| Formula | System | Method | Remark | E$_{ads}$ per H$_2$O on the clean slab (negative if exothermic) [eV] |
|---|---|---|---|---|
| t-Hf$_{0.5}$Zr$_{0.5}$O$_2$ (100) slab in vacuum (P42/nmc, 8 cation layers) | indexed on a 3.6 × 3.6 × 5.2 Å cell, Hf and Zr in alternate planes, with 2 H2O taken up on each face per 37 Å² cell | LDA on r2SCAN+rVV10 geometries | the same calculation in r2SCAN+rVV10 missed its lab check; rough, as the bare film leaves this phase | -1.688 |